DFT results

* Hf2NbMn8Al (space group P3m1), (10-10) surface: DFT-r2SCAN surface energy γ 2.14 J m⁻²
* iron iridium oxide (FeIrO4) (space group I4_1md, No. 109), (110) facet: DFT-r2SCAN surface energy γ 1.61 J m⁻²
* lithium boride (Li2B) (space group Cmcm, No. 63), (110) facet: DFT-r2SCAN surface energy γ 0.63 J m⁻²
* strontium copper germanide (Sr3Cu4Ge4) (space group Immm, No. 71), (001) facet: DFT-r2SCAN surface energy γ 0.76 J m⁻²
* Mg7HgCd16S24 (space group Pm), (12-1) surface: DFT-r2SCAN surface energy γ 0.49 J m⁻²
* MgFeGaO4 (space group Imma), (211) surface: r2SCAN+U (remark: may be polar) surface energy γ 1.57 J m⁻²
* lithium scandium oxide (LiSc2O3) (space group Immm, No. 71), (105) facet: r2SCAN+rVV10 surface energy γ 1.37 J m⁻²
* delta-NbNi3, (102) facet, spin polarisation off: DFT-r2SCAN surface energy γ 2.57 J m⁻²
* Ag2MgSiS4 (space group Pc), (10-1) surface: r2SCAN+rVV10 surface energy γ 0.60 J m⁻²
* Ba-Cu-Zn compound BaCu2Zn3 (space group Cmcm, No. 63), (110) facet: r2SCAN+rVV10 surface energy γ 0.90 J m⁻²
* calcium bismuth oxide (Ca2Bi2O5) (space group P-1, No. 2), (001) facet: DFT-r2SCAN surface energy γ 0.61 J m⁻²
* Sr4As2O (space group I4/mmm), (101) surface: r2SCAN+rVV10 surface energy γ 0.78 J m⁻²
* Sb2TeS5 (space group Cmcm), (100) surface: r2SCAN+D4 (remark: perhaps lowered by a distortion) surface energy γ 0.18 J m⁻²
* Ta-Pt-Al compound TaPt6Al (space group P4/mmm, No. 123), (112) facet: DFT-r2SCAN surface energy γ 1.88 J m⁻²
* D019 GdAl3, (10-10) facet: DFT-r2SCAN surface energy γ 1.16 J m⁻²
* Ni-Rh-Cd compound NiRh3Cd2 (space group R-3m, No. 166), (11-20) facet, spin polarisation off: DFT-r2SCAN surface energy γ 1.63 J m⁻²
* osmium molybdenum nitride (OsMo17N36) (space group Cm, No. 8), (010) facet: DFT-r2SCAN surface energy γ 2.76 J m⁻²
* PrCrGe3 (space group P63/mmc), (11-20) surface: DFT-r2SCAN surface energy γ 1.12 J m⁻²
* hafnium palladium silicide (HfPdSi) (space group Pnma, No. 62), (112) facet: DFT-r2SCAN surface energy γ 2.10 J m⁻²
* GdMg2Ir (space group Cmcm), (130) surface: DFT-r2SCAN surface energy γ 1.01 J m⁻²
* U-Ni-Pt compound UNi4Pt (space group F-43m, No. 216), (210) facet: DFT-r2SCAN surface energy γ 2.33 J m⁻²
* neodymium cadmium antimonide (Nd2CdSb4) (space group P-4m2, No. 115), (111) facet: r2SCAN+rVV10 (remark: perhaps lowered by a distortion) surface energy γ 0.81 J m⁻²
* Zr2CoSi2 (space group C2/m), (112) surface: r2SCAN+rVV10 surface energy γ 2.43 J m⁻²
* CdAlAsTe (space group R3m), (11-20) surface: r2SCAN+rVV10 surface energy γ 0.48 J m⁻²